First-principles data

| Crystal | Symmetry | Theory | Result |
|---|---|---|---|
| Nb$_{2}$Sn$_{2}$O$_{7}$ | Fd-3m | r²SCAN | mean mass of the heavier carrier 4.59 mₑ |
| Be$_{2}$ZnI$_{4}$Br$_{2}$ | I-42d | r2SCAN+rVV10 | mean mass of the heavier carrier 3.60 mₑ; ratio of the heavier carrier's mean mass to the lighter one's 4.51 |
| RhTe$_{6}$Cl$_{3}$ | R-3c | r2SCAN+rVV10 | mean mass of the heavier carrier 0.96 mₑ |
| PbSr$_{3}$S$_{4}$ | I4/mmm | r²SCAN | mean mass of the heavier carrier 0.30 mₑ |